Computed values

Q: What does r²SCAN+rVV10 give for a-ZnInAlOx (Zn:In:Al = 40:36:24) (remark: a learned potential made the glass)?
A: The mass density (ρ) is 5.492 g cm⁻³, the E is 102 GPa, the mean cation coordination number is 4.68, the average nearest-neighbor bond length is 2.009 Å and the ΔE_f is -2.05 eV atom⁻¹.

Task: estimate the r²SCAN+D3 result for a-Ge–As–Sb–Se (11.5 at.% Ge, 24 at.% As, 23 at.% Sb and 41.5 at.% Se) (remark: a learned potential made the glass).
Answer: formation energy E_f -0.0668 eV atom⁻¹